Computed values

According to r²SCAN+rVV10, a surface Rh atom (bonded to 9 Rh, and to Cl of the adsorbate; level with the adsorbate-free surface's top heavy atom; one of 3 alike) beside the adsorbed product of the step MoO2Cl2 → MoO2Cl* + Cl* on bare Rh(111) (coverage 1.01 per nm²) (remark: the product may have lower forms) has a Rh-Rh bond length (min) of 2.62 Å, a max. Rh-Rh bond distance of 2.76 Å and an interatomic distance of the Rh-Cl bond (substrate to adsorbate) of 2.45 Å.